Computed values

Q: What does HSE06 on r²SCAN geometries give for a Ga atom (bonded to 5 O; 3.65 Å from the defect) at an O vacancy (charge +2; the missing O was bonded to 1 In, 2 Ga and 1 Zn; nearest metals Ga at 2.1 Å, In at 2.2 Å, Ga at 2.3 Å, Zn at 2.4 Å and Ga at 3.6 Å) in non-crystalline InGaZnO4 formed by cooling at 270 kelvin per picosecond (remark: such values missed their lab check; a learned potential made the glass)?
A: The ⁷¹Ga quadrupolar coupling constant C_Q is -13.6 MHz.